Computed values

## NaCeSn2Cl8 (P-1)
r²SCAN+U results
conduction-band density-of-states effective mass: 22 m₀
effective conduction band density of states (300 K): 2.6e+21 per cm³
gap to the next-higher conduction band in the same spin channel: 0.00 eV
opposite-spin CB edge relative to the overall CB minimum: 0.80 eV
m_h* (DOS): 21 m₀
N_V (300 K): 2.5e+21 per cm³

## orthorhombic Co3Si (Cmcm)
DFT-r2SCAN results
formation enthalpy: -0.23 eV per atom

## monoclinic InHf (P2/m)
DFT-r2SCAN results
imaginary part of the interband dielectric function at 0.5 eV: 53
imaginary part of the interband dielectric function at 0.75 eV: 45
imaginary part of the interband dielectric function at 1 eV: 32
imaginary part of the interband dielectric function at 1.25 eV: 26
imaginary part of the interband dielectric function at 1.5 eV: 22
imaginary part of the interband dielectric function at 2 eV: 20

## triclinic CuNi2Mn3P6O24 (P1)
r²SCAN+U results
magnetization M: 0.22 Bohr magnetons per atom